{"compound": "hydroxylated wz-ZnO(0001) (5.6 μ-OH nm⁻²)", "system": "N atom (bonded to 2 O of the surface) of reacted NF3 (split into NO (with O from the slab, on O) and 3 × F (on Zn)), coverage 0.92 per nm²", "method": "r2SCAN+rVV10", "remark": "the slab has an unscreened polarization field; other products may be lower", "length of the shortest bond from nitrogen to surface oxygen [angstrom]": 1.17, "distance from N to the farthest surface O atom bonded to it [angstrom]": 1.41, "height above the topmost non-hydrogen atom of the adsorbate-free surface [angstrom]": 1.7}